| crystal | symmetry | system | theory | density of states within about 0.4 eV of the Fermi level [states/eV per atom] |
|---|---|---|---|---|
| CaPd7 | Fm-3m | neutral Pd vacancy (next to 2 Ca and 10 Pd), 32-atom cell | BEEF-vdW | 1.225 |
| Sr<sub>2</sub>IrPt<sub>3</sub>Ge<sub>4</sub> | C222 | - | HSE03 | 0.355 |
| TiPt<sub>9</sub>Pd<sub>2</sub> | P4/mmm | neutral v<sub>Pt</sub> center (site 1 of 4), 24-atom cell | hybrid DFT (HSE06) | 0.770 |
| YScPt<sub>2</sub> | P2<sub>1</sub>/m | - | OFR2 | 0.540 |
| CaCuZnAl | R3m | neutral v<sub>Ca</sub> center, 32-atom cell | DFT (PBEsol) | 0.405 |
| Ca<sub>2</sub>Ag | I4/mcm | neutral O<sub>i</sub> center, 24-atom cell | DFT (LDA) | 0.707 |
| BaSr<sub>3</sub>Zn<sub>2</sub> | C2/m | neutral v<sub>Sr</sub> center (site 3 of 3), 36-atom cell | r2SCAN+SOC | 1.102 |
| In<sub>3</sub>N<sub>2</sub>As | Cm | neutral v<sub>N</sub> center (site 4 of 4), 36-atom cell | DFT (PBEsol) | 0.165 |